Compound  System  Method  Remark  Result
bare ruthenium (0001) substrate  band of the C-H stretch of CH bonded to two C and Ru (the lower in wavenumber of 2 such; 2 modes per cell) at the reacting site after the step aniline → NHPh* + H* (aniline dissociates at a bond to H), 1.0 nm² supercell  rev-vdW-DF2  not checked against measurements; the product may have lower forms  infrared intensity (per cell, field normal to the surface) 0.1 km/mol
bare surface of amorphous InGaZnO4  band of the umbrella of CH3 bonded to Ga (one mode per cell) at the reacting site before the step AlMe2* → AlMe* + Me* (earlier: AlMe3 monomer dissociates at its bond to Me), 1.2 nm² supercell  PBEsol  not checked against measurements; one small patch, and a learned potential made the glass; rough, from few k-points  infrared intensity (per cell, summed over both in-plane directions) 0.0 km/mol
low-cristobalite SiO2(101) (single-silanol coverage: 4.9 nm⁻²)  band of the Si-O stretch of OH bonded to Hf and Si (mixed with the torsion of OH bonded to Si; 2 modes per cell) at the reacting site after the step O-HfCl3* + H2O → O-HfCl2(OH)* + HCl (earlier: HfCl4 binds at O-H and loses Cl as HCl), 1.6 nm² supercell  PBEsol  not checked against measurements; the product may have lower forms  infrared intensity (per cell, field normal to the surface) 38 km/mol
β-Si3N4(0001) with 6.0 NH2 and 6.0 NH per nm²  band of the wag of NH2 bonded to Hf and Si (one mode per cell) at the reacting site after the step N-Hf(NH2)(NMe2)2* + NH3 → N-Hf(NH2)2(NMe2)* + HNMe2 (earlier: Hf(NMe2)4 binds at N-H and loses NMe2 as HNMe2, then NH3 replaces the grafted group's NMe2 with NH2, releasing HNMe2), 1.5 nm² cell  PBEsol  not checked against measurements; another conformer than in r2SCAN+rVV10; the product may have lower forms  infrared intensity (per cell, field normal to the surface) 41 km/mol
(NH2 + H)/GaN(10-10) at full coverage (one NH2 atop each surface Ga, one H atop each surface N)  band of the antisymmetric N-H stretch of weakly hydrogen-bonded NH2 bonded to Ga (2 modes per cell) at the reacting site before the step N-H* + SiMe3(NMe2) → N-SiMe3* + HNMe2, 1.0 nm² supercell  PBEsol  not checked against measurements  infrared intensity (per cell, field normal to the surface) 0.4 km/mol
W(110) with O occupying threefold hollows at half-monolayer coverage, (2×1)  band of the symmetric C-H stretch of CH3 bonded to Si (3 modes per cell) at the reacting site after the step SiMe3(NMe2) → SiMe3* + NMe2*, 1.1 nm² supercell  PBEsol  not checked against measurements; the product may have lower forms  infrared intensity (per cell, field normal to the surface) 5.0 km/mol
bare Mo(110)  band of the umbrella of CH3 bonded to C (mixed with the C-C stretch of CH2 bonded to C and Ru; scissor of CH2 bonded to C and Ru; the lower in wavenumber of 2 such; one mode per cell) at the reacting site after the step Ru(dmbd)(CO)3 → Ru(dmbd)(CO)2* + CO* (dmbd = 2,3-dimethylbutadiene), 1.1 nm² cell  PBEsol  not checked against measurements; the product may have lower forms  infrared intensity (per cell, field normal to the surface) 0.0 km/mol
(2×1) reconstruction of clean Si(001)  band of the Si-H stretch of SiH bonded to three Si (one mode per cell) at the reacting site after the step Ge2H6(g) → Ge2H5* + H* (at neighbouring atoms of two dimers in one row (bare Si and bare Ge)), 2.4 nm² supercell  PBEsol  not checked against measurements; the product may have lower forms  infrared intensity (per cell, field normal to the surface) 13 km/mol
hydroxylated α-Al2O3(0001) (15.3 bridging OH/nm²)  band of the umbrella of CH3 bonded to C (one mode per cell) at the reacting site after the step O-SiMe3* + ZnEt2 → O-ZnEt* + SiMe3Et (earlier: SiMe3(NMe2) binds at O-H and loses NMe2 as HNMe2), 1.4 nm² supercell  PBEsol  not checked against measurements; another conformer than in r2SCAN+rVV10; the product may have lower forms  infrared intensity (per cell, field normal to the surface) 1.1 km/mol
bare aluminum (111) substrate  band of the Al-O stretch of O bonded to Al and Mo (mixed with the Mo-O stretch of O bonded to Al and Mo; the lower in wavenumber of 2 such; one mode per cell) at the reacting site after the step MoO2Cl2 → MoO2Cl* + Cl*, 1.1 nm² supercell  PBEsol  not checked against measurements; the product may have lower forms  infrared intensity (per cell, field normal to the surface) 0.1 km/mol
(-111) facet of monoclinic HfO2 hydroxylated to 2.3 terminal and 2.3 bridging OH sites per nm²  band of the O-H stretch of hydrogen-bonded OH bonded to two Hf (the higher in wavenumber of 2 such; one mode per cell) at the reacting site after the step O-H* + Si(nPr)Cl3 → O-Si(nPr)Cl2* + HCl, 1.3 nm² supercell  PBEsol  not checked against measurements; the product may have lower forms; rough, from few k-points  infrared intensity (per cell, summed over both in-plane directions) 1600 km/mol
(NH2 + H)/AlN(10-10) at full coverage (one NH2 atop each surface Al, one H atop each surface N)  band of the Al-N stretch of NH2 bonded to Al (mixed with the motion of the slab's own bonds; rock of NH2 bonded to Al; 5 modes per cell) at the reacting site after the step N-H* + HfCl4 → N-HfCl3* + HCl, 0.9 nm² supercell  HSE06-D3(BJ)  not checked against measurements; this method's intensities are noisy here, and weak ones by twofold or more; the product may have lower forms  infrared intensity (per cell, field normal to the surface) 54 km/mol